We ran HSE06 with spin-orbit coupling where it matters, at 300 K on Zn2AlO2N in Cmc21, no. 36 (carriers: holes) and found that its density-of-states mass of the holes in HSE06 is 2.32 mₑ. When HoAgTe2 in P-421m is calculated with HSE06 with spin-orbit coupling where it matters, at 300 K (remark: without spin-orbit coupling), the density-of-states mass of the holes in HSE06 is 0.39 mₑ.